When KSi₃P₃ (Pmn2₁) is calculated with DFT-HSE06, the calculated band gap is 1.61 eV.
When Hf₂Ga₃Bi (Cmcm) is calculated with DFT-r2SCAN, the calculated band gap is 0.00 eV.